Calculated properties

Within rMS-RPBEl, D023 MnPd₃ is found to have a total magnetic moment per atom of 1.2 μB per atom.